| Compound | System | Theory | Remark | Result |
|---|---|---|---|---|
| hydrogen-terminated silicon (111) surface (one H per topmost atom) after uptake of 0.9 HCl per square nanometer | recoil ejection of Cl from the surface, primary knock-on atom Cl, 0.15 Å deeper than the outermost atom, 1 Cl–Si bond to the slab, directed along the normal toward vacuum, 1.15 nm² cell, 0 K | r2SCAN molecular dynamics | this method missed its lab check on differences between elements' cohesive energies | min. recoil energy required for ejection 4.77 eV; recoil-threshold to frozen-atom-removal energy ratio 1.15 |
| Si0.5Ge0.5(100), with OH on each dimer's Si and H on its Ge, on alternate sides of the row | recoil ejection of GeH from the surface, kick along the outward normal to the group GeH as a whole, which has 1 Ge-Ge and 2 Ge-Si bonds to the surface and whose Ge lies 2.12 Å below the highest atom, 1.22 nm² cell at 0 K | r2SCAN molecular dynamics | not checked against measurements | threshold recoil energy (at which the Ge leaves as Ge) 7.95 eV |
| (101) face of low-cristobalite SiO2 carrying 4.9 F atoms per nm² | recoil ejection of SiF from the surface, SiF recoiling as a unit along the outward normal, bound to the surface by 3 Si–O bonds, its Si initially 1.45 Å below the uppermost atom, 1.63 nm² supercell at 0 K | r2SCAN molecular dynamics | not checked against measurements; the threshold for a recoil of one of its atoms alone could be quite different | min. recoil energy required for ejection 23.6 eV; recoil-threshold to frozen-atom-removal energy ratio 1.46 |